Simulation summary

formula	case	functional	remark	activation barrier (from the adsorbed state) [eV]	transition-state energy (relative to the separated reactants) [eV]
amorphous SiO2 with 4.1 OH per nm²	reaction OH* + FC6H4NH2 → C6H5FN* + H2O, 1.45 nm² cell	optB88-vdW//r2SCAN+rVV10	r2SCAN+rVV10 missed its lab check on barriers; one patch of a glass that a learned potential made; the slab has a lower form	1.69	0.35
silicon (100) surface, 2×1 dimer reconstruction, with one hydrogen atom on each dimer atom	reaction Si-H* + aniline → Si-NHPh* + H2, simulation cell cross-section 1.18 nm²	ωB97M-V//r2SCAN+rVV10	r2SCAN+rVV10 missed its lab check on barriers; a lower path may exist	1.80	1.33